orthorhombic potassium palladium telluride K2PdTe2 in No. 71 was studied in r2SCAN+rVV10, where its cell volume per atom equals 31.9 Å^3/atom.
cubic barium strontium platinum antimonide BaSrPtSb in No. 216 was studied in r2SCAN+rVV10, where its theoretical density equals 7.43 g/cm³, its energy above the convex hull of competing phases equals 355 meV per atom, its atomization energy per atom equals 4.07 eV atom⁻¹ and its DOS at the Fermi level equals 0.86 per eV per atom.
K2ThC6 in C2/c was studied in r2SCAN+rVV10, where its theoretical density equals 3.57 g/cm³, its energy above the convex hull of competing phases equals 477 meV per atom and its atomization energy per atom equals 5.73 eV atom⁻¹.
Within GGA-PBEsol, the SiO2(0.7 nm)/HfO2(2.2 nm)/TiN structure whose capping, contact and second planes respectively contain 1 Sc, 4 W and 2 O atoms is found to have a separation work of 4.46 J/m2.
trigonal sodium thorium phosphide Na2ThP2 in No. 164 (face: (0 0 1)) was studied in GGA-PBE, where its mean surface energy of the equilibrium morphology equals 0.33 J/m2, its percentage of total facet area from the dominant form in the equilibrium morphology equals 54 %, its degree of flatness of the equilibrium particle shape equals 2.7, its elongation of the crystal's equilibrium form equals 1, its sphericity (Wulff construction) equals 0.72 and its formation energy ΔE_f for a 5 nm crystallite equals -0.795 eV atom⁻¹.
The (111) surface of La2Pt2H in Amm2 was studied in r2SCAN+rVV10, where its γ_surf equals 1.01 J/m2.
monoclinic ordered W0.8Mo0.2C in No. 5 was studied in r²SCAN, where its ΔE_f equals -0.17 eV atom⁻¹.
Within r2SCAN+rVV10, the (210) face of orthorhombic cesium protactinium oxide CsPaO3 in No. 65 is found to have a γ_surf of 0.79 J/m2.